K2CuCl5 (Pnma), (001) surface | r2SCAN+rVV10 | surface formation energy 0.31 J m-2
NiB (Cmcm), (110) surface, no spin | r2SCAN+rVV10 | surface formation energy 2.42 J m-2
Al3GeCN3 (Pm), (001) surface | DFT (r2SCAN) (remark: may be polar) | surface formation energy 2.02 J m-2
Ag2SiTe3 (Imm2), (010) surface | r2SCAN+rVV10 | surface formation energy 0.31 J m-2
AgCuGa2Te2Se2 (C2), (120) surface | r2SCAN+rVV10 | surface formation energy 0.49 J m-2
cubic antiperovskite Mg3SbN, (110) surface | DFT (r2SCAN) | surface formation energy 1.08 J m-2
Tl2HfTe3 (P2_1/m), (001) surface | DFT (r2SCAN) | surface formation energy 0.11 J m-2
chalcopyrite BeGeAs2, (110) surface | DFT (r2SCAN) | surface formation energy 0.92 J m-2
ThCr2Si2-type SrPd2Sb2 (I4/mmm), (105) surface | r2SCAN+rVV10 | surface formation energy 0.78 J m-2
Nd3BiO6 (R-3), (11-20) surface | DFT (r2SCAN) | surface formation energy 0.89 J m-2
Ti3Nb2B6 (Cmmm), (010) surface | DFT (r2SCAN) | surface formation energy 2.89 J m-2
ordered Mg0.125Cd0.875O (P3m1), (11-20) surface | DFT (r2SCAN) | surface formation energy 0.99 J m-2